DFT results

the reaction Ir(cod)(Cp)* → Ir(Cp)* + cod* on Ir(211) precovered with 1.6 (Cp) per nm² (1.82 nm² cell, cod: 1,5-cyclooctadiene) was studied in harmonic transition-state theory on optB88-vdW//rev-vdW-DF2 (remark: the same calculation in rev-vdW-DF2 missed its lab check on clean surfaces' barriers; an adsorbate's ring lies on the surface, and has nearly left its metal; the barrier may be far too high, as the path may not begin at the reactant's lowest pose; the path may rise further; only an estimate, as no saddle converged; may be too fast, as any rise to the separated fragments isn't counted), where its log10 k_fwd (s⁻¹) at 200 °C equals -13.9, its log10 k_fwd (s⁻¹) at 300 °C equals -8.9 and its log10 k_fwd (s⁻¹) at 400 °C equals -5.4.
the reaction AlH3(N(CH3)3)* → AlH3* + N(CH3)3* on Al/Rh-terminated RhAl(110) precovered with 3.0 PF3 per nm² (supercell area of 1.01 nm²) was studied in harmonic transition-state theory on rev-vdW-DF2 (remark: this method missed its lab check on clean surfaces' barriers; no saddle, and the path may rise further; may be too fast, as any rise to the separated fragments isn't counted), where its log10 k_fwd (s⁻¹) at 200 °C equals 1.5, its log10 k_fwd (s⁻¹) at 300 °C equals 3.8, its log10 k_fwd (s⁻¹) at 400 °C equals 5.5 and its log10 of the reactive sticking probability at 300 °C, assuming no blocking by the layer equals 0.0.
Within harmonic transition-state theory on RPBE//rev-vdW-DF2, the reaction TiCl* + H* → Ti* + HCl* on Si/Ti-terminated Ti5Si3(0001) (remark: the program warned about an electronic state; the path's real top is probably higher; probably too high; only an estimate, as no saddle converged) is found to have a common logarithm of the rate constant of the forward reaction in s⁻¹ per site, at 200 °C and unit coverages of -19.3, a common logarithm of the rate constant of the forward reaction in s⁻¹ per site, at 300 °C and unit coverages of -13.3, a common logarithm of the rate constant of the forward reaction in s⁻¹ per site, at 400 °C and unit coverages of -9.1 and a log₁₀(k_−1/s⁻¹), reverse step, per site with θ = 1 for each reacting adsorbate, T = 300 °C of 13.1.
the reaction SiF3I* → SiF3* + I* on Co/Si-terminated CoSi2(110) was studied in harmonic transition-state theory on optB88-vdW//rev-vdW-DF2 (remark: the same calculation in rev-vdW-DF2 missed its lab check on barriers), where its log10 k_fwd (s⁻¹) at 200 °C equals 9.0, its log10 k_fwd (s⁻¹) at 300 °C equals 9.6, its log10 k_fwd (s⁻¹) at 400 °C equals 10.0, its log₁₀(k_−1/s⁻¹), reverse step, per site with θ = 1 for each reacting adsorbate, T = 300 °C equals -0.1 and its log10 of the reactive sticking coefficient at 300 °C equals -1.8.
Within harmonic transition-state theory on optB88-vdW//rev-vdW-DF2, the reaction WOF4* → WF4* + O* on Si-terminated tetragonal WSi2(112) precovered with 6.4 Cl per nm² (1.24 nm² cell) (remark: the same calculation in rev-vdW-DF2 missed its lab check on clean surfaces' barriers; the surface itself rearranges; the layer has a lower arrangement that the search missed; the saddle has no imaginary mode on a rigid slab; may include a further rebuilding of the surface; may be too fast, as any rise to the separated fragments isn't counted) is found to have a log10 k_fwd (s⁻¹) at 200 °C of -7.3, a log10 k_fwd (s⁻¹) at 300 °C of -4.1 and a log10 k_fwd (s⁻¹) at 400 °C of -1.8.
Within harmonic transition-state theory on optB88-vdW//rev-vdW-DF2, the elementary step *PF3 → *PF2 + *F on tetragonal-phase MoSi2(110) with mixed Mo/Si termination (remark: the same calculation in rev-vdW-DF2 missed its lab check on barriers) is found to have a log10 k_fwd (s⁻¹) at 200 °C of 4.6, a log10 k_fwd (s⁻¹) at 300 °C of 6.0, a log10 k_fwd (s⁻¹) at 400 °C of 6.9, a log₁₀(k_−1/s⁻¹), reverse step, per site with θ = 1 for each reacting adsorbate, T = 300 °C of 7.7 and a log10 of the reactive sticking coefficient at 300 °C of 0.0.
the reaction Rh(EtCp)(cod)* → Rh(cyclo[CCH2CH2CHCHCH2CH2CH])(EtCp)* + H* on Rh(100) (cod: 1,5-cyclooctadiene) was studied in harmonic transition-state theory on rev-vdW-DF2 (remark: this method missed its lab check on barriers; an adsorbed state has a lower form, perhaps behind a barrier; the path may rise further; only an estimate, as no saddle converged; further bonds break past the saddle), where its log10 k_fwd (s⁻¹) at 200 °C equals 11.2, its log10 k_fwd (s⁻¹) at 300 °C equals 11.4 and its log10 k_fwd (s⁻¹) at 400 °C equals 11.5.
the dissociation of adsorbed N2H4 into 2 adsorbed NH2 on Mo(321) with 1.2 preadsorbed C6H6 per nm² (supercell area of 1.67 nm²) was studied in harmonic transition-state theory on optB88-vdW//rev-vdW-DF2 (remark: the same calculation in rev-vdW-DF2 missed its lab check on clean surfaces' barriers; no saddle was found on the path), where its log10 k_fwd (s⁻¹) at 200 °C equals 12.4, its log10 k_fwd (s⁻¹) at 300 °C equals 12.6, its log10 k_fwd (s⁻¹) at 400 °C equals 12.8 and its log₁₀(k_−1/s⁻¹), reverse step, per site with θ = 1 for each reacting adsorbate, T = 300 °C equals -19.6.
Within harmonic transition-state theory on rev-vdW-DF2, the elementary step SiH2I2* + * → SiHI2* + H* on Mo5Si3(110) with Si termination (remark: this method missed its lab check on barriers; it probably has a faster way to split; further bonds break past the saddle) is found to have a log10 k_fwd (s⁻¹) at 200 °C of 5.2, a log10 k_fwd (s⁻¹) at 300 °C of 6.6, a log10 k_fwd (s⁻¹) at 400 °C of 7.6, a log₁₀(k_−1/s⁻¹), reverse step, per site with θ = 1 for each reacting adsorbate, T = 300 °C of 2.8 and a log10 of the reactive sticking coefficient at 300 °C of 0.0.
Within harmonic transition-state theory on optB88-vdW//rev-vdW-DF2, the reaction Ru(EtCp)2* + H* → Ru(EtCp)* + EtCpH* on Al/Ru-terminated RuAl(110) (EtCpH: 1-ethylcyclopentadiene) (remark: the same calculation in rev-vdW-DF2 missed its lab check on barriers; the path may rise further; only an estimate, as no saddle converged) is found to have a common logarithm of the rate constant of the forward reaction in s⁻¹ per site, at 200 °C and unit coverages of -7.0, a common logarithm of the rate constant of the forward reaction in s⁻¹ per site, at 300 °C and unit coverages of -3.4, a common logarithm of the rate constant of the forward reaction in s⁻¹ per site, at 400 °C and unit coverages of -0.9 and a log₁₀(k_−1/s⁻¹), reverse step, per site with θ = 1 for each reacting adsorbate, T = 300 °C of -14.6.
the reaction Hf(CH3O)(MeCp)2(NH2)* → Hf(CH3O)(MeCp)2* + NH2* on Hf/N-terminated HfN(100) was studied in harmonic transition-state theory on r²SCAN+rVV10//rev-vdW-DF2 (remark: the same calculation in rev-vdW-DF2 missed its lab check on barriers), where its log10 k_fwd (s⁻¹) at 200 °C equals 6.0, its log10 k_fwd (s⁻¹) at 300 °C equals 7.2, its log10 k_fwd (s⁻¹) at 400 °C equals 8.0 and its log₁₀(k_−1/s⁻¹), reverse step, per site with θ = 1 for each reacting adsorbate, T = 300 °C equals 11.8.
the reaction TiBr4* → TiBr3* + Br* on Al-terminated γ-TiAl(110) precovered with 6.6 C2H5 per nm² (1.37 nm² cell) was studied in harmonic transition-state theory on RPBE//rev-vdW-DF2 (remark: the surface itself rearranges; may include the slab's own magnetism; the program warned about an electronic state; the barrier may be too high, as the path starts above the reactants' lowest state; the layer rearranges into a higher form than its reference, and a lower one may exist; may include a further rebuilding of the surface; may be too fast, as any rise to the separated fragments isn't counted; the reactant is unbound in this method, so this means little), where its log10 k_fwd (s⁻¹) at 200 °C equals -19.3, its log10 k_fwd (s⁻¹) at 300 °C equals -13.8 and its log10 k_fwd (s⁻¹) at 400 °C equals -9.9.
decomposition of H2* to 2 H* on Al-terminated NiAl(100) was studied in harmonic transition-state theory on RPBE//rev-vdW-DF2, where its log10 k_fwd (s⁻¹) at 200 °C equals 6.9, its log10 k_fwd (s⁻¹) at 300 °C equals 7.4, its log10 k_fwd (s⁻¹) at 400 °C equals 7.7, its log₁₀(k_−1/s⁻¹), reverse step, per site with θ = 1 for each reacting adsorbate, T = 300 °C equals 3.3 and its log10 of the reactive sticking coefficient at 300 °C equals -4.1.
the surface reaction SiH3CH3(a) → CH3(a) + SiH3(a) on Si-terminated TaSi2(10-12) with Br preadsorbed at 7.9 atoms nm⁻² (supercell area of 1.53 nm²) was studied in harmonic transition-state theory on optB88-vdW//rev-vdW-DF2 (remark: the same calculation in rev-vdW-DF2 missed its lab check on clean surfaces' barriers; the surface itself rearranges; an adsorbed state may be short-lived; the layer has a lower arrangement that the search missed; the layer rearranges into a higher form than its reference, and a lower one may exist; may include a further rebuilding of the surface), where its log10 k_fwd (s⁻¹) at 200 °C equals -32.6, its log10 k_fwd (s⁻¹) at 300 °C equals -25.0, its log10 k_fwd (s⁻¹) at 400 °C equals -19.7 and its log₁₀(k_−1/s⁻¹), reverse step, per site with θ = 1 for each reacting adsorbate, T = 300 °C equals -6.3.
O transfer to the surface (MoOCl4* → MoCl4* + O*) on the Si-terminated Mo3Si(110) slab with a preadsorbed I layer of 5.2 atoms nm⁻² (supercell area of 1.35 nm²) was studied in harmonic transition-state theory on optB88-vdW//rev-vdW-DF2 (remark: the same calculation in rev-vdW-DF2 missed its lab check on clean surfaces' barriers; the layer rearranges into a higher form than its reference, and a lower one may exist; may be too fast, as any rise to the separated fragments isn't counted), where its log10 k_fwd (s⁻¹) at 200 °C equals -3.5, its log10 k_fwd (s⁻¹) at 300 °C equals -0.8, its log10 k_fwd (s⁻¹) at 400 °C equals 1.0 and its log10 of the reactive sticking probability at 300 °C, assuming no blocking by the layer equals 0.0.
Within harmonic transition-state theory on optB88-vdW//rev-vdW-DF2, the elementary step Ni(CH2CHCH2)2* → Ni(CH2CHCH2)(CH2CHCH)* + H* on NiSi(111) (Ni/Si termination, Si precoverage 2.6 nm⁻²) (supercell area of 1.16 nm²) (remark: the same calculation in rev-vdW-DF2 missed its lab check on clean surfaces' barriers; the barrier may be too low, as DFT didn't follow the whole path; may be too fast, as any rise to the separated fragments isn't counted) is found to have a log10 k_fwd (s⁻¹) at 200 °C of -0.5, a log10 k_fwd (s⁻¹) at 300 °C of 1.9, a log10 k_fwd (s⁻¹) at 400 °C of 3.5 and a log10 of the reactive sticking coefficient at 300 °C of -0.4.
the reaction ZrCp2Cl2* + AlH3* → ZrCp2Cl* + AlH3Cl* on Al-terminated D023-ZrAl3(110) was studied in harmonic transition-state theory on r²SCAN+rVV10//rev-vdW-DF2 (remark: the same calculation in rev-vdW-DF2 missed its lab check on barriers), where its common logarithm of the rate constant of the forward reaction in s⁻¹ per site, at 200 °C and unit coverages equals 5.5, its common logarithm of the rate constant of the forward reaction in s⁻¹ per site, at 300 °C and unit coverages equals 6.5, its common logarithm of the rate constant of the forward reaction in s⁻¹ per site, at 400 °C and unit coverages equals 7.3 and its log₁₀(k_−1/s⁻¹), reverse step, per site with θ = 1 for each reacting adsorbate, T = 300 °C equals 5.6.
the reaction Si2H6* → 2 SiH3* on Si-terminated IrSi(011) (axes b < a < c) precovered with 7.6 Si per nm² (supercell area of 1.57 nm²) was studied in harmonic transition-state theory on optB88-vdW//rev-vdW-DF2 (remark: the same calculation in rev-vdW-DF2 missed its lab check on clean surfaces' barriers), where its log10 k_fwd (s⁻¹) at 200 °C equals 3.3, its log10 k_fwd (s⁻¹) at 300 °C equals 4.7, its log10 k_fwd (s⁻¹) at 400 °C equals 5.8, its log₁₀(k_−1/s⁻¹), reverse step, per site with θ = 1 for each reacting adsorbate, T = 300 °C equals -3.8 and its log10 of the reactive sticking coefficient at 300 °C equals -6.4.
the reaction AlH2(N(CH3)2)* → AlH2* + N(CH3)2* on Al/Cu-terminated θ-CuAl2(101) was studied in harmonic transition-state theory on optB88-vdW//rev-vdW-DF2 (remark: the same calculation in rev-vdW-DF2 missed its lab check on barriers), where its log10 k_fwd (s⁻¹) at 200 °C equals 6.2, its log10 k_fwd (s⁻¹) at 300 °C equals 7.5, its log10 k_fwd (s⁻¹) at 400 °C equals 8.4, its log₁₀(k_−1/s⁻¹), reverse step, per site with θ = 1 for each reacting adsorbate, T = 300 °C equals 10.3 and its log10 of the reactive sticking coefficient at 300 °C equals 0.0.
the elementary step AlH2I* → AlHI* + H* on the Al/Cu-terminated η2-CuAl(001) surface, with cell axes ordered b < c < a was studied in harmonic transition-state theory on optB88-vdW//rev-vdW-DF2 (remark: the same calculation in rev-vdW-DF2 missed its lab check on barriers; a lower path, on which other bonds change too, may exist; the barrier may be too low, as DFT didn't follow the whole path), where its log10 k_fwd (s⁻¹) at 200 °C equals 4.9, its log10 k_fwd (s⁻¹) at 300 °C equals 6.4, its log10 k_fwd (s⁻¹) at 400 °C equals 7.4, its log₁₀(k_−1/s⁻¹), reverse step, per site with θ = 1 for each reacting adsorbate, T = 300 °C equals 6.6 and its log10 of the reactive sticking coefficient at 300 °C equals 0.0.
dissociation of adsorbed TaI5 into TaI4* and I* on Al-terminated Al3Ta(110) bearing 7.2 CH3 per nm² (supercell area of 1.4 nm²) was studied in harmonic transition-state theory on rev-vdW-DF2 (remark: this method missed its lab check on clean surfaces' barriers; the layer has a lower arrangement that the search missed; the layer rearranges into a higher form than its reference, and a lower one may exist; only an estimate, as no saddle converged; may be too fast, as any rise to the separated fragments isn't counted), where its log10 k_fwd (s⁻¹) at 200 °C equals 10.5, its log10 k_fwd (s⁻¹) at 300 °C equals 10.9 and its log10 k_fwd (s⁻¹) at 400 °C equals 11.2.
the surface reaction H2O(ads) + I(ads) → HI(ads) + OH(ads) on Si-terminated HfSi(210) (lattice parameters b < c < a) was studied in harmonic transition-state theory on RPBE//rev-vdW-DF2 (remark: a lower minimum lies just before the saddle), where its common logarithm of the rate constant of the forward reaction in s⁻¹ per site, at 200 °C and unit coverages equals 2.7, its common logarithm of the rate constant of the forward reaction in s⁻¹ per site, at 300 °C and unit coverages equals 4.4 and its common logarithm of the rate constant of the forward reaction in s⁻¹ per site, at 400 °C and unit coverages equals 5.7.
the reaction Ru(EtCp)2* + O* → Ru(EtCp)* + cyclo[C(CH2CH3)(O)CHCHCHCH]* on Ru(0001) precovered with 7.5 O per nm² (1.59 nm² cell) was studied in harmonic transition-state theory on rev-vdW-DF2 (remark: this method missed its lab check on clean surfaces' barriers; the path may rise further; only an estimate, as no saddle converged; may be too fast, as any rise to the separated fragments isn't counted), where its common logarithm of the rate constant of the forward reaction in s⁻¹ per site, at 200 °C and unit coverages equals -2.1, its common logarithm of the rate constant of the forward reaction in s⁻¹ per site, at 300 °C and unit coverages equals 0.5 and its common logarithm of the rate constant of the forward reaction in s⁻¹ per site, at 400 °C and unit coverages equals 2.3.
the reaction Ti(CH3)Cp2* → TiCp2* + CH3* on Si-terminated TiSi(210) (axes b < c < a) was studied in harmonic transition-state theory on r²SCAN+rVV10//rev-vdW-DF2 (remark: the same calculation in rev-vdW-DF2 missed its lab check on barriers; the surface itself rearranges; only an estimate, as no saddle converged), where its log10 k_fwd (s⁻¹) at 200 °C equals 3.7, its log10 k_fwd (s⁻¹) at 300 °C equals 5.3, its log10 k_fwd (s⁻¹) at 400 °C equals 6.4 and its log₁₀(k_−1/s⁻¹), reverse step, per site with θ = 1 for each reacting adsorbate, T = 300 °C equals 5.4.